First-principles data

Calculations on the first transition state in the aqueous cleavage of the Ga-O bond of [Ga(OH)3-OSi(OH)3]⁻ (a cluster model of a silicate of Ga) by F⁻ (3 further explicit waters, etchant at 1 mol/L, a path on which the metal first binds the new group; at this point: Ga-F forms) with ωB97M-V/SMD//B3LYP-D4 (remark: continuum solvation is poor at so high a charge) yield a Ga(central)–O(leaving) Wiberg index of 0.56, an IAO partial charge of the central Ga of 1.28 e, a leaving-oxygen IAO charge of -1.04 e and a forming-bond Ga–F Wiberg index of 0.23.
Calculations on a substrate-free film of 5 cation planes cleaved parallel to (111) from a rhombohedral HfO₂ crystal (R3) (indexed on a 5.1 × 5.1 × 5.1 Å cell, at +1.5% biaxial strain, bare, faces named by its polarization as cut) with r2SCAN+rVV10 (remark: not checked against measurements; the film left that phase as it relaxed, and what it became depends on the search) yield a ⟨q_Bader⟩ of cations in cation layer 1 (numbered from the surface that P points to) of 2.63 e, a ⟨q_Bader⟩ of cations in cation layer 2 (numbered from the surface that P points to) of 2.66 e, a ⟨q_Bader⟩ of cations in cation layer 3 (numbered from the surface that P points to) of 2.67 e, a ⟨q_Bader⟩ of cations in cation layer 4 (numbered from the surface that P points to) of 2.67 e and a ⟨q_Bader⟩ of cations in cation layer 5 (numbered from the surface that P points to) of 2.64 e.
Calculations on the reaction HCl(g) → Cl* + H* (dissociative adsorption; Cl goes to the Ga adatom and H to the Ga rest atom) at an adatom and the nearest rest atom (bare Ga and bare Ga) on Ga-adatom-stabilized clean GaN(0001)-(2×2) surface (1.05 nm² cell) with r2SCAN+rVV10 yield a ZPE shift of the initial-state adsorption energy (before reaction) of 0.03 eV and a ZPE(product) − ZPE(separated reactants) of 0.05 eV.
Calculations on the reaction Si-O + H2O → Si-OH + H-O of one molecule with one Si-O bond in SiO₂ with an amorphous structure (at one 1.62 Å bond picked as typical, with the attacked Si bonded to 4 O, and the leaving O to 2 Si at an angle of 128° to the bond) with transition-state theory on r2SCAN+rVV10 (remark: not checked against measurements; a learned potential made the glass; no tunnelling or back reaction) yield a log10 of the frequency factor in s⁻¹ at 25 °C, zero-point term included of 13.7, a log10 rate coefficient (s⁻¹, molecule already at the bond, 400 °C) of 1.2, a log₁₀ of the pseudo-first-order rate constant per bond in s⁻¹, in equilibrium with gas at 1 bar and 400 °C of -3.3, a log10 of the frequency factor in s⁻¹ at 400 °C, zero-point term included of 12.6, a log10 rate coefficient (s⁻¹, molecule already at the bond, 900 °C) of 5.7 and a log₁₀ of the pseudo-first-order rate constant per bond in s⁻¹, in equilibrium with gas at 1 bar and 900 °C of 0.4.
With LAK on r2SCAN geometries, we obtain for a Zn atom (bonded to 4 O; 2.37 Å from the defect) at an O vacancy (charge 0; the missing O was bonded to 1 In and 3 Zn; nearest metals In at 1.5 Å, Zn at 1.5 Å, Zn at 2.4 Å, Zn at 2.9 Å and In at 3.5 Å) in amorphous indium gallium zinc oxide with an atomic ratio of In:Ga:Zn = 5:1:6 (remark: such values missed their lab check; a learned potential made the glass; it may ionize in a larger cell) a ⁶⁷Zn quadrupolar coupling constant C_Q of 29.3 MHz.
Calculations on the 24 In atoms in amorphous InGaZnO4 of low density (4.75 g/cm³) (defect-free, quenched sample 8) with r2SCAN meta-GGA (remark: such values missed their lab check, which had only other elements; a learned potential made the glass) yield an average absolute nuclear quadrupole coupling constant C_Q of ¹¹⁵In across all sites of 188 MHz, a mean indium-115 quadrupolar coupling magnitude C_Q for the 5 atoms with 4 oxygen nearest neighbours of 197 MHz, a mean indium-115 quadrupolar coupling magnitude C_Q for the 14 atoms with 5 oxygen nearest neighbours of 192 MHz and a mean indium-115 quadrupolar coupling magnitude C_Q for the 5 atoms with 6 oxygen nearest neighbours of 166 MHz.
Calculations on the reaction N-H* + SnCl4 → N-SnCl3* + HCl on amorphous Si₂N₂O surface terminated with 1.7 NH₂, 3.4 OH and 3.4 NH groups per nm² (1.18 nm² cell) with ωB97M-V//r2SCAN+rVV10 (remark: r2SCAN+rVV10 missed its lab check on barriers; a higher saddle may lie on the way; its edge-sharing tetrahedra may be unusually reactive; one patch of a glass that a learned potential made; the slab has a lower form) yield an activation barrier from the adsorbed state of 0.97 eV and a ΔETS (vs. separated reactants) of -0.34 eV.
With HISS, we obtain for interstitial O in amorphous In-Ga-Zn-O with an In:Ga:Zn atomic ratio of 2:1:1 (at a site where it rests at charge 0 as a peroxide ion, with O bonded to In at 2.18 Å, Ga at 2.19 Å, In at 2.24 Å, and O bonded to In at 2.11 Å, Fermi level at the conduction band minimum, against ½O2) (remark: a learned potential made the glass; not checked against measurements, and a related check on crystals missed; one site in one model) a formation energy in charge state 0 of 0.82 eV and a formation energy in charge state -2 of -1.53 eV.
With B2GP-PLYP-D3(BJ)//ωB97X-D3(BJ), we obtain for the gas-phase EI fragmentation pathway Mo(SiH₃)F₅ + e⁻ → Mo(SiH₃)F₄ + F⁺ + 2e⁻ (remark: not checked against measurements) a reaction threshold energy from thermochemistry at 0 K of 20.87 eV.
With r2SCAN meta-GGA, we obtain for a Ga atom (bonded to 5 O; 3.88 Å from the defect) at an O vacancy holding two H (charge 0; as two H on metals; the missing O was bonded to 4 In; nearest metals In at 2.1 Å, In at 2.2 Å, In at 2.6 Å, In at 2.6 Å and In at 3.5 Å) in amorphous In-Ga oxide (In:Ga = 2:1) (remark: not checked against measurements; a learned potential made the glass; with the core hole its sign may differ) an initial-state gallium 1s core-electron binding energy minus its mean value in the film without defects of -0.16 eV and a Ga 1s binding energy shift without final-state effects, relative to the same atom in the absence of the defect of 0.04 eV.
Calculations on a Ptᵢ center in tetragonal MoSi₂ (I4/mmm) with PBEsol on r2SCAN geometries (remark: not checked against measurements; may not be converged with the cell's size) yield an E_sol(Pt) vs. bulk Pt of 3.95 eV.
With ωB97X-D3(BJ), we obtain for gaseous SbMe2(NHMe) (name: dimethyl(methylamido)antimony) a zero-point vibrational energy (ZPVE) of 3.463 eV.